| Compound | Space group | Case | measured | Functional | Remark | Result |
|---|---|---|---|---|---|---|
| AgHgCdSiS4 | I-4 | - | - | MS2 | - | density of states within about 0.2 eV of the Fermi level 0.552 states/eV per atom |
| trigonal ordered Mg<sub>0.5</sub>Cd<sub>0.5</sub>Se | P3m1, No. 156 | - | - | HSE06@PBE | - | calculated band gap 2.20 eV |
| trigonal ordered CrS<sub>1.5</sub>Se<sub>0.5</sub> | P3m1, No. 156 | - | - | PET-OMat-S+D3(BJ) (machine-learned potential) | - | bulk modulus 56 GPa |
| tetragonal ordered CdS<sub>0.8</sub>Se<sub>0.2</sub> | I4/m, No. 87 | +1% [001] uniaxial strain | - | DFT (PBEsol) | - | volume 20.2 Å³ per atom |
| triclinic C<sub>7</sub>H<sub>7</sub>N<sub>5</sub>O<sub>2</sub>S | P-1, No. 2 | at a pressure of 6 GPa | - | PBEsol+D3(BJ) | - | calculated smallest direct gap 3.318 eV |
| trigonal GeSi<sub>5</sub> | P-3m1, No. 164 | -2% [0001] uniaxial strain | - | DFT (r2SCAN) | - | calculated band gap 0.52 eV |
| Li2HgSiSe4 | I-42m | - | - | hybrid DFT (HSE06) | - | volume 24.0 Å³ per atom |
| rhombohedral ZnAs<sub>2</sub>Te | R3m, No. 160 | under biaxial strain of -0.5% in the (0001) plane | - | HSE06+D3 | - | strain normal to the (0001) plane 0.325 % |
| monoclinic gadolinium zirconate | C2/m, No. 12 | - | - | M08-SO | - | calculated band gap 7.94 eV |
| NbSn2Te3SSe2 | Cm | - | - | optPBE-vdW | - | energy of formation -0.38 eV per atom |
| NbPt | Pmma | +3.6% shear strain between [010] and [001] | - | LAK | - | density of states within about 0.2 eV of the Fermi level 0.830 states/eV per atom; mean Fermi velocity 4.154 10⁵ m/s |
| orthorhombic Ag<sub>3</sub>Co<sub>3</sub>Ru<sub>2</sub> | Pmm2, No. 25 | - | - | hybrid DFT (HSE06) | - | calculated band gap 0.00 eV |
| triclinic C<sub>7</sub>H<sub>5</sub>Br<sub>2</sub>NO<sub>2</sub> | P-1, No. 2 | - | - | DFT (r2SCAN) | - | hole mass (harmonic mean over directions) 2.790 m_e |
| monoclinic Ag<sub>3</sub>Au<sub>8</sub> | C2/m, No. 12 | - | - | DFT (PBEsol) | - | density of states within about 0.4 eV of the Fermi level 0.272 states/eV per atom; shear modulus (Hill average) 31.06 GPa; Young's modulus (Hill average) 87.51 GPa; Poisson's ratio (Hill average) 0.408; longitudinal speed of sound in a polycrystal 3.438 km/s; transverse speed of sound in a polycrystal 1.352 km/s |
| orthorhombic Fe<sub>5</sub>Ge<sub>2</sub> | Ibam, No. 72 | under biaxial strain of +1% in the (001) plane | - | SevenNet-0 (machine-learned potential) | - | volume 12.7 Å³ per atom |
| trigonal Sn<sub>3</sub>SeTe<sub>2</sub> | P-3m1, No. 164 | -1% [0001] uniaxial strain | - | DFT (r2SCAN) | - | mean transverse strain 0.318 % |
| rhombohedral InLa<sub>2</sub>Te | R-3m, No. 166 | - | - | DFT-LDA | doubtful: it includes the strain energy of another functional's geometry | energy of formation -0.92 eV per atom |
| rhombohedral lutetium sesquisulfide | R-3m, No. 166 | under biaxial strain of +2% in the (0001) plane | unstrained Lu2S3 (rhombohedral, R-3c): density 6.26 g/cm³ (298 K) | HSE06+D3 | - | lattice constant a 3.982 Å; lattice constant c 28.72 Å; density 5.636 g/cm³; mean distance to the nearest neighbour 2.644 Å; shortest distance from Lu to its first shell of neighbours 2.583 Å; longest distance from Lu to its first shell of neighbours 2.890 Å |
| TiWAlC | P-3m1 | - | - | DFT (r2SCAN) | - | density 8.357 g/cm³; mean distance to the nearest neighbour 2.276 Å; lattice constant a 3.024 Å; lattice constant c 13.58 Å; mean distance from the W site to its 3 nearest neighbours 2.130 Å |
| Na3LaAs2 | P-3m1 | - | - | PET-MAD-S 1.6 (machine-learned potential) | - | volume 23.6 Å³ per atom |
| TlInO2 | Ima2 | - | - | DFT (PBEsol) | - | mean electron mass 0.60 electron masses |
| tetragonal Cu<sub>6</sub>Ni<sub>2</sub>Co<sub>3</sub>Rh | I4/mmm, No. 139 | - | - | DFT (PBEsol) | - | transverse speed of sound in a polycrystal 2.663 km/s; elastic Debye temperature 398.2 K |
| orthorhombic PdNiRh<sub>4</sub>Mn<sub>2</sub> | Cmmm, No. 65 | - | - | DFT (PBEsol) | - | calculated band gap 0.00 eV |
| AlB2-type chromium diboride | - | under biaxial strain of +2% in the (0001) plane | - | hybrid DFT (HSE06) | - | net moment 0.79 μB per atom |